First-principles data

According to WC, Ga2AsPS6Se2 (space group P1, No. 1) (remark: doubtful: it includes the strain energy of another functional's geometry) has an energy of mixing from GaAsS3Se and GaPS3Se in the P1 structure of 0.816 meV/atom.